Relaxed structures from a DFT study of these cases:
- a Ge dangling bond (backed by three Si) with added OH near the interface of SiO2 on relaxed Si0.75Ge0.25(001)
- a Ge dangling bond (backed by three Si) near the interface of SiO2 on relaxed Si0.75Ge0.25(001)

They can include metastable forms and reference structures, such as a clean host or a free molecule. Learned potentials proposed many of the starting structures, and made any amorphous part.

A periodic cell (Ge24H4O73Si112), relaxed in HSE06:
213
Lattice="10.9898 0 0 0 10.9898 0 0.0872 0.6446 30.3031" pbc="T T T"
O 10.554 5.267 0.16
O 10.919 0.338 0.354
O 3.577 10.983 0.429
O 5.475 9.209 0.465
Ge 6.632 1.24 0.558
Ge 1.649 7.208 0.59
Si 4.676 4.712 0.745
Si 0.956 1.515 0.844
Si 6.549 6.264 0.765
Si 9.856 10.176 0.831
Si 9.463 4.356 0.938
Si 5.782 8.248 1.749
Si 2.755 0.403 1.814
Si 2.862 5.666 1.95
Si 5.592 2.912 1.96
Si 0.09 8.486 1.97
Si 8.193 0.206 2.079
Si 10.821 2.957 2.2
Si 8.183 5.663 2.304
Si 4.193 7.125 3.242
Si 1.542 9.827 3.246
Si 4.146 1.615 3.292
Si 1.429 4.314 3.312
Si 6.945 9.662 3.315
Si 9.67 7.146 3.365
Si 9.519 1.55 3.502
Si 6.907 4.157 3.502
Ge 5.497 0.114 4.626
Ge 0.063 0.137 4.679
Si 2.796 2.96 4.692
Ge 0.039 5.69 4.7
Ge 5.482 5.661 4.695
Si 2.849 8.464 4.661
Si 8.331 8.453 4.766
Si 8.266 2.906 4.904
Ge 1.43 1.574 6.093
Si 4.118 4.303 6.12
Si 9.668 4.313 6.149
Ge 6.929 7.043 6.103
Ge 1.451 7.098 6.083
Si 4.151 9.788 6.099
Si 9.681 9.791 6.139
Ge 6.861 1.486 6.155
Si 2.803 0.168 7.472
Si 0.043 2.942 7.485
Si 5.49 2.928 7.483
Si 2.783 5.679 7.481
Si 8.296 5.665 7.5
Si 0.046 8.434 7.497
Si 5.526 8.439 7.46
Si 8.307 11.14 7.502
Si 4.131 1.566 8.838
Si 9.655 1.568 8.828
Si 1.424 4.293 8.827
Si 6.92 4.268 8.822
Si 4.15 7.071 8.81
Si 9.64 7.065 8.837
Si 1.441 9.786 8.839
Si 6.92 9.774 8.822
Si 8.307 2.931 10.191
Si 2.796 2.951 10.193
Ge 10.997 5.64 10.198
Ge 5.51 5.659 10.177
Si 2.812 8.428 10.203
Si 8.272 8.435 10.187
Ge 0.042 11.165 10.213
Ge 5.534 11.165 10.2
Ge 1.446 1.601 11.629
Ge 6.943 1.585 11.622
Si 4.138 4.292 11.585
Si 9.632 4.266 11.61
Ge 1.429 7.026 11.592
Ge 6.902 7.062 11.596
Si 4.164 9.781 11.59
Si 9.62 9.777 11.562
Si 8.271 5.647 12.944
Si 10.962 8.393 12.894
Si 5.54 3.006 12.961
Si 11.024 2.968 13.013
Si 2.778 5.605 12.99
Si 5.492 8.42 12.985
Si 8.323 11.149 12.973
Si 2.853 11.173 12.956
Si 1.369 9.777 14.14
Si 4.245 1.596 14.298
Si 9.646 1.592 14.329
Si 4.069 7.045 14.315
Si 9.643 6.98 14.283
Si 6.961 9.738 14.287
Si 1.431 4.271 14.432
Si 6.867 4.399 14.36
Si 8.277 3.012 15.63
Si 2.628 8.416 15.565
Si 8.327 8.371 15.642
Ge 0.07 11.14 15.625
Si 2.817 2.826 15.739
Ge 5.67 11.172 15.652
Ge 0.047 5.722 15.807
Ge 5.458 5.806 15.79
Ge 3.737 10.147 16.697
Si 2.004 0.824 16.832
Si 10.106 9.341 16.834
Si 7.096 1.579 17.006
Si 0.858 7.698 16.966
Si 4.187 4.231 17.076
Si 6.885 7.24 17.138
Ge 9.742 4.128 17.175
H 10.752 3.063 17.625
O 8.325 0.963 17.929
O 7.534 6.111 18.102
O 3.261 5.062 18.192
O 6.305 8.376 18.184
H 3.929 9.746 18.15
Si 5.447 2.621 18.265
O 9.709 9.767 18.383
O 1.826 0.687 18.495
O 1.074 7.589 18.616
O 4.32 1.496 18.667
Si 8.718 5.397 18.931
Si 8.817 10.924 19.069
O 0.856 5.107 19.318
Si 2.884 1.507 19.408
O 2.226 2.96 19.398
Si 2.349 4.534 19.421
O 9.735 6.556 19.46
O 6.049 3.131 19.679
Si 0.345 6.6 19.668
Si 6.442 9.044 19.652
O 7.467 10.283 19.683
O 9.701 0.688 20.213
O 8.044 4.709 20.241
O 4.989 9.571 20.168
Si 6.598 4.188 20.746
O 6.963 7.975 20.766
O 3.132 1.06 20.927
O 2.951 4.924 20.857
O 5.517 5.38 20.869
O 3.79 7.376 20.907
O 0.732 6.925 21.196
Si 4.096 5.881 21.429
Si 4.184 8.863 21.39
Si 10.262 11.303 21.688
O 2.867 9.662 21.844
O 0.856 0.493 21.943
O 9.959 9.734 21.882
O 6.76 3.422 22.148
Si 2.437 11.206 22.107
Si 6.717 8.031 22.37
O 5.257 8.707 22.615
O 9.458 1.144 22.807
Si 0.429 6.661 22.756
O 4.018 5.833 23.036
O 6.816 6.543 22.959
O 10.919 5.173 23.143
O 7.821 8.915 23.12
O 10.125 7.514 23.154
Si 9.425 8.94 23.168
O 2.978 0.613 23.574
O 1.746 7.001 23.638
Si 6.356 3.069 23.666
O 5.006 2.209 23.759
Si 9.071 1.843 24.207
O 7.5 2.131 24.28
O 9.886 3.202 24.33
Si 3.082 6.326 24.261
Si 10.014 4.785 24.432
Si 7.021 5.869 24.414
O 6.215 4.465 24.482
O 8.583 5.52 24.541
Si 3.925 1.391 24.63
O 9.83 9.578 24.558
O 2.748 5.045 25.166
O 3.879 7.398 25.168
O 3.022 2.462 25.421
O 9.425 0.954 25.498
O 6.467 6.927 25.517
O 10.783 5.155 25.795
Si 10.06 10.509 25.809
O 4.611 11.42 25.751
O 0.672 10.613 26.009
Si 3.124 3.868 26.189
Si 5.111 7.515 26.219
O 5.209 9.059 26.698
O 4.559 4.074 26.898
O 9.393 9.874 27.139
Si 4.489 10.466 27.067
O 2.107 3.859 27.414
Si 10.517 5.082 27.374
O 2.905 10.244 27.36
Si 1.417 10.836 27.42
O 4.849 6.604 27.526
O 9.03 5.606 27.741
O 1.317 1.399 27.772
O 10.665 3.562 27.956
Si 5.1 5.085 28.034
O 0.612 6.089 28.047
O 6.66 4.697 28.174
Si 1.136 2.913 28.257
O 0.623 9.977 28.54
O 5.072 11.093 28.457
Si 10.041 9.528 28.575
Si 7.91 5.415 28.886
O 10.053 7.969 28.928
Si 0.242 6.938 29.373
H 2.722 9.303 29.421
O 4.396 4.943 29.483
O 7.357 6.8 29.556
H 7.475 2.415 29.656
O 9.247 10.308 29.735
O 1.517 2.982 29.815
O 8.525 4.47 30.065
Si 5.119 11.251 30.099
O 3.031 8.876 30.223

A periodic cell (Ge24H4O73Si112, charge -1, net moment 1 μB), relaxed in HSE06:
213
Lattice="10.9898 0 0 0 10.9898 0 0.0872 0.6446 30.3031" pbc="T T T"
O 10.664 5.217 0.156
O 10.976 0.332 0.374
O 3.33 10.682 0.396
Ge 6.497 1.106 0.546
O 5.395 9.107 0.479
Ge 1.716 7.321 0.74
Si 4.746 4.708 0.782
Si 6.605 6.269 0.813
Si 1.008 1.511 0.859
Si 9.525 4.352 0.931
Si 9.864 10.227 0.88
Si 2.758 0.335 1.822
Si 5.823 8.238 1.806
Si 5.697 2.907 1.958
Si 2.924 5.684 1.972
Si 0.076 8.514 2.033
Si 8.192 0.298 2.073
Si 10.864 2.951 2.21
Si 8.25 5.649 2.321
Si 4.205 1.604 3.232
Si 1.475 4.311 3.313
Si 4.242 7.121 3.292
Si 7.009 9.7 3.304
Si 1.537 9.839 3.306
Si 9.683 7.147 3.408
Si 9.567 1.544 3.523
Si 6.927 4.183 3.524
Ge 5.531 0.119 4.606
Ge 0.089 0.158 4.736
Si 2.838 2.926 4.667
Ge 0.08 5.686 4.706
Ge 5.535 5.677 4.743
Si 2.879 8.47 4.682
Si 8.337 8.459 4.788
Si 8.305 2.921 4.902
Ge 6.894 1.491 6.143
Ge 1.477 1.586 6.118
Si 4.146 4.286 6.109
Ge 1.483 7.097 6.094
Ge 6.956 7.063 6.148
Si 4.19 9.803 6.101
Si 9.702 4.319 6.157
Si 9.699 9.791 6.157
Si 2.843 0.17 7.484
Si 0.075 2.949 7.494
Si 5.521 2.925 7.479
Si 2.815 5.668 7.477
Si 8.332 5.67 7.513
Si 0.071 8.433 7.505
Si 5.546 8.457 7.482
Si 8.326 11.145 7.508
Si 4.167 1.569 8.844
Si 9.681 1.571 8.828
Si 1.452 4.297 8.834
Si 6.947 4.269 8.819
Si 4.172 7.07 8.81
Si 9.669 7.068 8.848
Si 1.472 9.787 8.839
Si 6.942 9.786 8.837
Si 8.331 2.933 10.19
Si 2.824 2.95 10.193
Ge 0.035 5.643 10.203
Ge 5.537 5.659 10.173
Si 2.834 8.424 10.203
Si 8.296 8.439 10.19
Ge 0.069 11.165 10.209
Ge 5.559 11.172 10.212
Ge 1.471 1.6 11.627
Ge 6.97 1.591 11.624
Si 4.163 4.295 11.581
Si 9.655 4.267 11.607
Ge 1.45 7.029 11.594
Ge 6.924 7.064 11.594
Si 4.185 9.781 11.588
Si 9.646 9.78 11.56
Si 8.294 5.648 12.941
Si 10.982 8.394 12.892
Si 0.053 2.967 13.007
Si 5.561 3.006 12.955
Si 2.797 5.604 12.983
Si 5.513 8.422 12.981
Si 2.871 11.167 12.956
Si 8.348 11.151 12.968
Si 1.385 9.774 14.143
Si 4.268 1.593 14.289
Si 9.669 1.589 14.323
Si 6.886 4.396 14.349
Si 4.082 7.048 14.301
Si 9.665 6.984 14.28
Si 6.985 9.743 14.278
Si 1.446 4.272 14.422
Si 8.293 3.005 15.618
Si 2.643 8.409 15.567
Si 8.348 8.377 15.634
Ge 0.083 11.135 15.626
Ge 5.695 11.173 15.648
Si 2.825 2.817 15.718
Ge 0.069 5.726 15.803
Ge 5.47 5.804 15.761
Ge 3.759 10.145 16.681
Si 2.022 0.814 16.819
Si 10.121 9.341 16.847
Si 7.118 1.58 17.004
Si 4.19 4.231 17.033
Si 0.877 7.698 16.979
Si 6.883 7.248 17.097
Ge 9.752 4.129 17.154
H 10.749 3.063 17.626
O 8.332 0.978 17.962
O 3.256 5.058 18.148
O 7.533 6.127 18.07
O 6.281 8.383 18.134
H 3.938 9.755 18.138
Si 5.452 2.635 18.223
O 9.72 9.776 18.394
O 1.853 0.664 18.484
O 4.342 1.497 18.637
O 1.094 7.578 18.634
Si 8.716 5.409 18.89
Si 8.812 10.917 19.087
O 0.845 5.082 19.264
Si 2.909 1.5 19.382
O 2.232 2.944 19.354
Si 2.343 4.518 19.369
O 9.738 6.564 19.419
O 6.027 3.183 19.633
Si 6.421 9.029 19.611
Si 0.344 6.57 19.653
O 7.455 10.259 19.667
O 4.975 9.562 20.141
O 8.034 4.741 20.204
O 9.668 0.655 20.265
Si 6.575 4.244 20.692
O 6.933 7.933 20.698
O 2.94 4.911 20.805
O 5.494 5.438 20.812
O 3.178 1.069 20.903
O 3.719 7.387 20.864
O 0.701 6.82 21.2
Si 4.059 5.895 21.377
Si 4.162 8.856 21.359
Si 10.284 11.334 21.733
O 2.867 9.682 21.832
O 0.884 0.564 21.89
O 10.06 9.769 22.015
O 6.73 3.483 22.09
Si 2.453 11.235 22.081
Si 6.714 8.003 22.305
O 5.243 8.649 22.567
O 9.513 1.215 22.845
Si 0.367 6.573 22.758
O 6.88 6.532 22.919
O 3.986 5.829 22.98
O 7.809 8.945 22.991
O 10.066 7.456 23.1
O 10.848 5.093 23.18
Si 9.402 8.899 23.187
O 2.972 0.64 23.554
Si 6.313 3.125 23.597
O 1.686 6.918 23.634
O 4.96 2.27 23.66
Si 9.016 1.842 24.249
O 7.463 2.197 24.193
Si 3.052 6.274 24.227
O 6.156 4.501 24.433
Si 7.017 5.871 24.391
Si 10 4.748 24.527
Si 3.949 1.42 24.582
O 9.879 3.152 24.558
O 8.556 5.465 24.589
O 9.672 9.391 24.665
O 2.778 4.981 25.129
O 3.838 7.359 25.118
O 9.138 0.82 25.477
O 3.072 2.437 25.462
O 6.447 6.95 25.453
O 4.731 11.447 25.631
O 10.808 5.236 25.826
Si 9.882 10.44 25.832
O 0.48 10.721 25.904
Si 3.174 3.858 26.209
Si 5.077 7.5 26.157
O 5.15 9.059 26.554
O 4.606 4.087 26.908
Si 4.425 10.464 26.892
O 2.802 10.338 26.963
O 9.341 9.812 27.21
Si 1.333 10.918 27.253
O 2.151 3.884 27.425
Si 10.581 5.199 27.425
O 4.845 6.616 27.479
O 1.255 1.46 27.682
O 9.094 5.734 27.765
O 10.711 3.674 27.996
Si 5.151 5.118 28.036
O 6.727 4.793 28.121
O 0.699 6.196 28.077
Si 1.152 2.954 28.26
O 0.661 10.009 28.415
O 4.863 10.977 28.379
Si 10.09 9.543 28.619
H 2.782 9.144 28.755
Si 7.958 5.493 28.89
O 10.154 8.011 29.059
O 3.503 9.012 29.373
O 4.477 4.988 29.493
Si 0.362 6.982 29.471
O 7.379 6.857 29.581
H 7.537 2.429 29.826
O 1.571 2.945 29.805
Si 4.356 10.352 29.823
O 9.313 10.351 29.76
O 8.577 4.532 30.042

A periodic cell (Ge24H4O73Si112, charge -2), relaxed in HSE06:
213
Lattice="10.9898 0 0 0 10.9898 0 0.0872 0.6446 30.3031" pbc="T T T"
O 10.626 5.172 0.145
O 3.379 10.697 0.319
O 10.959 0.304 0.406
Ge 6.522 1.13 0.541
O 5.481 9.232 0.515
Ge 1.812 7.427 0.687
Si 1.002 1.485 0.84
Si 4.693 4.723 0.797
Si 6.559 6.282 0.82
Si 9.488 4.337 0.927
Si 9.858 10.184 0.9
Si 2.779 0.298 1.753
Si 5.8 8.263 1.797
Si 5.681 2.914 1.948
Si 2.83 5.685 1.948
Si 0.086 8.447 1.999
Si 8.179 0.268 2.082
Si 10.849 2.928 2.198
Si 8.218 5.647 2.319
Si 4.195 1.578 3.203
Si 1.463 4.278 3.309
Si 4.203 7.097 3.255
Si 6.999 9.678 3.324
Si 1.528 9.81 3.256
Si 9.673 7.135 3.396
Si 9.558 1.523 3.517
Si 6.908 4.176 3.524
Ge 5.516 0.105 4.601
Ge 0.093 0.133 4.71
Si 2.825 2.894 4.652
Ge 0.063 5.661 4.692
Ge 5.509 5.675 4.725
Si 2.865 8.456 4.656
Si 8.335 8.435 4.791
Si 8.294 2.907 4.892
Ge 6.882 1.478 6.135
Ge 1.468 1.56 6.11
Si 4.133 4.268 6.091
Ge 6.94 7.045 6.141
Ge 1.47 7.081 6.074
Si 4.172 9.784 6.089
Si 9.698 9.778 6.146
Si 9.69 4.303 6.151
Si 0.067 2.931 7.484
Si 5.51 2.914 7.47
Si 2.803 5.652 7.461
Si 8.319 5.654 7.507
Si 0.065 8.417 7.495
Si 5.534 8.445 7.473
Si 2.833 11.139 7.479
Si 8.32 11.131 7.497
Si 4.158 1.554 8.835
Si 9.673 1.558 8.821
Si 1.443 4.283 8.824
Si 6.937 4.255 8.815
Si 4.161 7.055 8.8
Si 9.66 7.054 8.839
Si 1.464 9.768 8.836
Si 6.933 9.773 8.827
Si 2.817 2.939 10.185
Si 8.325 2.921 10.185
Ge 5.528 5.649 10.167
Ge 11.017 5.63 10.195
Si 2.828 8.409 10.2
Si 8.288 8.428 10.183
Ge 0.062 11.152 10.203
Ge 5.553 11.161 10.205
Ge 1.466 1.589 11.622
Ge 6.964 1.579 11.619
Si 4.155 4.283 11.576
Si 9.649 4.257 11.603
Ge 1.443 7.016 11.589
Ge 6.917 7.053 11.59
Si 4.18 9.77 11.584
Si 9.638 9.768 11.555
Si 8.29 5.639 12.939
Si 10.977 8.385 12.888
Si 0.05 2.958 13.005
Si 5.556 2.996 12.951
Si 2.791 5.594 12.979
Si 5.509 8.415 12.98
Si 8.343 11.142 12.963
Si 2.868 11.158 12.954
Si 1.38 9.764 14.141
Si 4.266 1.586 14.29
Si 9.666 1.579 14.32
Si 6.882 4.385 14.346
Si 4.076 7.04 14.297
Si 9.661 6.978 14.278
Si 6.981 9.738 14.278
Si 1.444 4.264 14.421
Si 8.292 2.994 15.616
Si 2.639 8.402 15.567
Si 8.35 8.376 15.633
Ge 0.082 11.128 15.627
Si 2.826 2.814 15.72
Ge 5.697 11.17 15.655
Ge 0.067 5.722 15.801
Ge 5.468 5.798 15.755
Ge 3.756 10.14 16.678
Si 2.021 0.812 16.818
Si 10.121 9.339 16.854
Si 7.125 1.577 17.018
Si 4.193 4.23 17.036
Si 0.874 7.691 16.984
Ge 9.748 4.125 17.148
Si 6.88 7.247 17.087
H 10.745 3.061 17.626
O 8.334 0.979 17.985
O 7.534 6.129 18.06
O 6.274 8.382 18.121
H 3.928 9.751 18.136
Si 5.457 2.637 18.23
O 3.262 5.058 18.153
O 9.726 9.779 18.402
O 1.855 0.664 18.485
O 4.345 1.492 18.618
O 1.092 7.569 18.639
Si 8.712 5.406 18.882
Si 8.815 10.912 19.106
O 0.85 5.073 19.264
Si 2.92 1.496 19.379
O 2.246 2.943 19.354
Si 2.351 4.517 19.376
O 9.738 6.555 19.413
Si 6.412 9.018 19.603
O 6.008 3.18 19.651
Si 0.343 6.558 19.659
O 7.456 10.241 19.668
O 4.968 9.557 20.128
O 8.025 4.738 20.189
O 9.663 0.644 20.292
Si 6.576 4.239 20.707
O 6.91 7.909 20.68
O 2.942 4.911 20.812
O 5.492 5.427 20.844
O 3.208 1.065 20.894
O 3.717 7.384 20.861
O 0.692 6.803 21.206
Si 4.054 5.897 21.397
Si 4.156 8.857 21.354
O 2.863 9.689 21.82
Si 10.307 11.369 21.763
O 0.911 0.607 21.872
O 6.778 3.482 22.098
O 10.109 9.812 22.089
Si 2.474 11.249 22.082
Si 6.713 8.007 22.292
O 5.242 8.654 22.556
Si 0.354 6.582 22.771
O 9.552 1.28 22.859
O 6.892 6.551 22.93
O 7.811 8.98 22.92
O 3.97 5.849 22.996
O 10.048 7.469 23.079
O 10.837 5.109 23.214
Si 9.391 8.913 23.202
O 3.005 0.65 23.544
O 4.988 2.278 23.629
Si 6.34 3.13 23.606
O 1.674 6.945 23.634
O 7.492 2.215 24.221
Si 3.034 6.299 24.247
Si 9.048 1.864 24.286
O 6.159 4.513 24.425
Si 7.008 5.892 24.409
Si 3.99 1.429 24.579
O 9.892 3.181 24.623
Si 9.998 4.779 24.576
O 8.547 5.486 24.612
O 9.583 9.352 24.705
O 2.744 5.001 25.133
O 3.82 7.386 25.128
O 3.102 2.461 25.429
O 9.189 0.811 25.481
O 6.421 6.973 25.453
O 4.808 11.48 25.602
O 10.799 5.302 25.861
Si 9.885 10.404 25.857
O 0.491 10.615 25.893
Si 3.154 3.869 26.205
Si 5.06 7.553 26.17
O 5.161 9.116 26.512
O 4.575 4.135 26.907
Si 4.466 10.533 26.91
O 2.843 10.551 26.905
O 9.337 9.8 27.238
Si 1.333 10.916 27.247
O 2.113 3.849 27.401
Si 10.572 5.258 27.467
O 4.834 6.66 27.486
O 1.087 1.468 27.613
O 9.074 5.783 27.782
O 10.668 3.718 28.003
Si 5.13 5.159 28.037
O 6.707 4.828 28.103
O 0.704 6.218 28.128
Si 1.085 2.944 28.23
O 5.03 11.156 28.317
O 0.668 10.02 28.417
Si 10.111 9.535 28.642
Si 7.93 5.521 28.894
O 3.843 9.188 28.991
O 10.169 8.012 29.107
O 4.462 5.013 29.494
H 3.188 8.702 29.534
O 7.338 6.873 29.592
Si 0.387 6.991 29.557
Si 4.516 10.462 29.744
O 1.534 2.901 29.767
O 9.308 10.345 29.769
H 7.601 2.434 29.85
O 8.52 4.541 30.044
